Computed values

formula & space group & case & method & result \\
\hline
Au4 Sc3 Sn4 & Immm & Sn-119 Moessbauer spectrometry & DFT (r2SCAN) & mean isomer shift δ with respect to CaSnO3 or SnO2 1.65 mm/s \\
C8H9BrN2O & P21 & - & r²SCAN+rVV10 & b-axis electron effective mass 1.1 mₑ; electron effective mass m_e* along the a direction 2.7 mₑ \\
Ag2 Au2 Ca1 & I4/mmm & - & DFT (r2SCAN) & imaginary part of the interband dielectric function at 0.5 eV 35; imaginary part of the interband dielectric function at 0.75 eV 14; imaginary part of the interband dielectric function at 1 eV 9.2; imaginary part of the interband dielectric function at 1.25 eV 7.7; imaginary part of the interband dielectric function at 1.5 eV 8.2; imaginary part of the interband dielectric function at 2 eV 14 \\
Ga5 Os1 U1 & P4/mmm & - & DFT (r2SCAN) & largest on-site spin moment (sphere-integrated) 2.19 Bohr magnetons \\